Computed values

NbB2 (space group I41/amd) was studied in isotropic Eliashberg theory in PBEsol, where its T_c (isotropic Migdal–Eliashberg) equals 6.8 K. When NbB2 (P6/mmm) is measured, the superconducting temperature is 5.2 K (conflicting reports).